PBE predicts that the (100) facet of HfO2 [P42/nmc] (film thickness 5.4 Å) has a surface energy γ of 1.7 J m⁻².
PBEsol gives the (100) facet of CoNiGeSi [P21] (film thickness 9.0 Å) a surface energy γ of 1.5 J m⁻².
r2SCAN+SOC gives the (11-20) facet of Nb2CSb MAX phase [P63/mmc] (film thickness 8.3 Å) (remark: doubtful: it includes the strain energy of another functional's geometry) a surface energy γ of 1.9 J m⁻².
SevenNet-l3i5 (machine-learned potential) gives the (110) surface of B19 TiPd [Pmma] (9.6 Å film) a surface energy γ of 1.3 J m⁻².
LDA gives the (101) facet of ThCr2Si2-type BaCo2As2 [I4/mmm] (film thickness 7.6 Å) (remark: doubtful: it includes the strain energy of another functional's geometry) a surface energy γ of 1.2 J m⁻².
PBEsol gives the (010) facet of Cd3ZnSe4 [Cm] (film thickness 4.2 Å) a surface energy γ of 0.3 J m⁻².
PBE predicts that the (11-20) facet of InGaNAs [P3m1] (film thickness 3.7 Å) has a surface energy γ of -0.1 J m⁻².
MS2 predicts that the (110) surface of zinc-blende GaAs [F-43m] (4.1 Å film) (remark: doubtful: it includes the strain energy of another functional's geometry) has a surface energy γ of 0.6 J m⁻². In experiments on the (110) surface of GaAs (F-43m), the surface energy is 0.76 J/m² (single crystal, (110) face, double cantilever beam).
PBE+D4 gives the (11-20) facet of Al5P2As3 [R3m] (film thickness 4.0 Å) (remark: doubtful: it includes the strain energy of another functional's geometry) a surface energy γ of 0.8 J m⁻².
r2SCAN+rVV10 predicts that the (10-10) facet of Pb2SnSeTe2 [P-3m1] (film thickness 11.8 Å) has a surface energy γ of 0.5 J m⁻².
PBEsol gives the (0001) facet of Pt2Ga3 [P-3m1] (film thickness 21.0 Å) a surface energy γ of 1.2 J m⁻².
PBE predicts that the (11-20) surface of Hg2PBr [R3m] (8.7 Å film) has a surface energy γ of 0.0 J m⁻².
MACE-MPA-0 (machine-learned potential) gives the (100) facet of BaCdPF [P4/nmm] (film thickness 10.9 Å) a surface energy γ of 0.6 J m⁻².
PET-OMat-S (machine-learned potential) predicts that the (001) facet of VO2(R) (film thickness 4.2 Å) has a surface energy γ of 1.7 J m⁻².
SevenNet-l3i5 (machine-learned potential) predicts that the (100) facet of MnGaGe [P4/nmm] (film thickness 3.9 Å) has a surface energy γ of 0.9 J m⁻².
PBEsol predicts that the (001) facet of orthorhombic CrB (film thickness 4.4 Å) (remark: doubtful: it includes the strain energy of another functional's geometry) has a surface energy γ of 4.4 J m⁻².